Simulation summary

Within r2SCAN, SrCaHfGeO6 (space group F-43m) (remark: doubtful: it includes the strain energy of another functional's geometry) is found to have an energy relative to the composition-weighted average of Sr<sub>2</sub>HfGeO<sub>6</sub> and Ca<sub>2</sub>HfGeO<sub>6</sub> in their Fm-3m forms of 2.369 meV atom⁻¹.